Q: What does r²SCAN give for Al4PAs3 (R3m) (at 2 GPa)?
A: The change in volume is -2.351 %.

Task: estimate the r²SCAN result for ordered Sc0.75Al0.25N (I4/mmm) (under 5 GPa pressure).
Answer: change in volume -2.145 %

Q: What does r²SCAN give for ordered Ga0.5Al0.5N (R-3m) (under 3 GPa pressure)?
A: The change in volume is -1.117 %.

Q: What does HSE give for Si4C3Ge (I-42m) (under 5 GPa pressure)?
A: The change in volume is -2.690 %.

Task: estimate the r²SCAN result for In2AsN (P4/mmm) (under 6 GPa pressure).
Answer: change in volume -5.246 %

Task: estimate the r²SCAN result for Sn7Ge3PbSi (P3m1) (under 3 GPa pressure).
Answer: change in volume -5.303 %

Q: What does r²SCAN give for Li3NbO4 (I4/mmm) (under 9 GPa pressure)?
A: The change in volume is -6.603 %.

Task: estimate the r²SCAN result for GaAl2BN4 (I-4) (at 9 GPa).
Answer: change in volume -3.447 %

Q: What does r²SCAN give for H4PbNCl3 (R3) (at 8 GPa)?
A: The change in volume is -17.41 %.

Task: estimate the r²SCAN result for ZnNbF6 (P312) (under 10 GPa pressure).
Answer: change in volume -12.12 %

Task: estimate the HSE result for Cd3ZnS2Te2 (P3m1) (under 4.5 GPa pressure).
Answer: change in volume -7.389 %

Task: estimate the r²SCAN result for Ni5AuSn6 (R-3) (at 8 GPa).
Answer: change in volume -5.632 %